1. Y4Zn3Ga [R-3m], +2.4% uniaxial strain along [1-100]: GGA-PBEsol average volume per atom 22 A^3/atom
2. hexagonal lanthanum oxide, applied [0001]–[1-100] shear of +2.4%: r²SCAN electron effective mass m* 1.30 m_0
3. Cd2HgZnSe4 [Pm]: HSE06@PBE calculated band-gap energy 1.0 eV
4. HgGaTe2 [I4/mcm]: r²SCAN density of states within about 0.2 eV of the Fermi energy 0.461 states/eV per atom
5. magnesium indium selenide [I-4]: rev-vdW-DF2 ΔHf -0.7 eV atom⁻¹
6. MgSc2Co [P4/mmm]: PET-OMat-S (machine-learned potential) Hill-averaged shear modulus GH 34.50 GPa, modulus of elasticity (Hill average) 87.31 GPa, elastic constant C11 132.9 GPa, elastic constant C12 33.90 GPa, elastic constant C13 44.05 GPa, elastic constant C33 69.58 GPa
7. Mg3NbIr4 [P4/mmm]: PET-OMat-S (machine-learned potential) average volume per atom 15 A^3/atom
8. LiCd2GaS4 [I-4], biaxially strained by +4.5% in the (001) plane: PBEsol+D3(BJ) electron effective mass m* 0.20 m_0
9. zircon-type hafnium silicate, +1% biaxial strain in (001), no Poisson relaxation: MACE-MPA-0 (machine-learned potential) total energy per atom referenced to zero strain 3.041 meV/atom, average in-plane normal stress (+ tensile, − compressive) 4.257 GPa
10. carbon tetrachloride [Fdd2]: HSE06+D3 average volume per atom 29 A^3/atom
11. NbV2O6 [P4_2/mnm]: GGA-PBEsol density of states within about 0.4 eV of the Fermi energy 0.507 states/eV per atom, spin polarization near the Fermi level 86.02 %, maximum local spin moment 1.344 μB
12. K3NbSe2Te2 [Fmm2]: PET-OMat-S (machine-learned potential) (remark: without LO-TO splitting) ω_max(Γ) 310 1/cm
13. Sc2InSe4Cl [C2/m]: PET-OMat-S (machine-learned potential) bulk modulus K 60 GPa
14. Bi2Si3S9 [P6_3/m]: TASK electron effective mass m* 0.99 m_0
15. Ni2AuIn2 [P3m1]: MACE-MPA-0 (machine-learned potential) bulk modulus K 102 GPa
16. GeSeTe [P3m1]: r²SCAN+rVV10 density of states within about 0.2 eV of the Fermi energy 0.497 states/eV per atom, mean carrier speed at the Fermi energy 8.981 10⁵ m/s
17. LaGeO2Br [I4mm]: SevenNet-l3i5+D3(BJ) (machine-learned potential) average volume per atom 19 A^3/atom
18. Zr2CoGe [P21/m], -0.5% biaxial strain in the (010) plane: r²SCAN a 5.396 Å, length of lattice vector b 3.771 Å, unit cell dimension c 7.448 Å, volumetric mass density 7.374 g/cm^3, average nearest-neighbour interatomic distance 2.555 Å, shortest Zr–X distance (X in the first shell) 2.623 Å
19. SrPdCu4 [P-6m2], biaxially strained by -0.75% in the (0001) plane: AM05 calculated band-gap energy 0.0 eV
20. Ni4In5 [I4/mmm]: GGA-PBEsol frequency of the lowest Γ-point optical mode (negative values denote imaginary frequencies) -73.45 1/cm
21. Zr3PdNiCuAl3 [P-6], +1.5% biaxial strain in (11-20), no Poisson relaxation: MACE-MPA-0 (machine-learned potential) total energy per atom referenced to zero strain 6.096 meV/atom, average in-plane normal stress (+ tensile, − compressive) 3.723 GPa
22. Ti4CoAu8Al3 [P4/mmm], at p = 8 GPa: r²SCAN+rVV10 density of states within about 0.4 eV of the Fermi energy 0.573 states/eV per atom, spin polarization near the Fermi level -1.82 %, maximum local spin moment 1.991 μB
23. Eu2Pt6Si [C2/m]: HISS density of states within about 0.2 eV of the Fermi energy 0.281 states/eV per atom, spin polarization near the Fermi level 22.02 %, maximum local spin moment 6.884 μB
24. Sc5Ni [C2/m]: GGA-PBEsol density of states within about 0.2 eV of the Fermi energy 1.339 states/eV per atom
25. sulfur dioxide [Aea2], uniaxially strained by +2% along [010]: HSE06+D3 calculated min. direct gap 5.161 eV, directional harmonic mean hole mass ⟨1/mh*⟩⁻¹ 2.090 m_0, total energy per atom referenced to zero strain -0.026 meV/atom, tension-positive uniaxial stress 0.196 GPa
26. Sn6Ge5Si [P3m1]: r²SCAN average volume per atom 29 A^3/atom
27. Na2Se5 [C2/m]: MN15-L median optical excitation energy 3.233 eV
28. Y2IrPd3 [R-3m]: MACE-MPA-0 (machine-learned potential) ΔHf -0.8 eV atom⁻¹
29. Ba4PtTeI2 [P2/m]: r²SCAN average volume per atom 43 A^3/atom
30. Zr4TaN4 [I4/m]: r²SCAN+rVV10 density of states within about 0.2 eV of the Fermi energy 0.281 states/eV per atom
31. TaRu5CoAl5 [I-4m2]: rSCAN (remark: doubtful: it includes the strain energy of another functional's geometry) ΔHf -0.7 eV atom⁻¹
32. Ca3In3Sn2VO14 [P321]: r²SCAN (remark: doubtful: two programs disagree under PBEsol) n(589 nm) 2.479